Calculated properties

formula; system; theory; remark; ¹⁷O quadrupolar coupling constant C_Q [MHz]
a-InGaZnO4 obtained at a quenching rate of 3 K ps⁻¹; "O atom (bonded to 1 In and 2 Ga; 3.23 Å from the defect) at interstitial H (charge +1; as a hydroxyl; nearest metals Ga at 2.5 Å, Zn at 2.7 Å, Zn at 2.7 Å, In at 2.8 Å and Zn at 2.8 Å)"; HSE06 on r²SCAN geometries; "such values missed their lab check; a learned potential made the glass"; 4.36